Computed values

monoclinic zirconium oxide, Sc_Zr–H_i pair, charge -1, spin 1/2, about C1 symmetry, nucleus: Zr with 7 O at 2.09 to 2.26 Å, 3.35 Å from the atom with the most spin | DD-PBE0 on HSE06 geometries (remark: not checked against measurements; this charge is never the stable one) | ⁹¹Zr quadrupole coupling constant CQ -18.8 MHz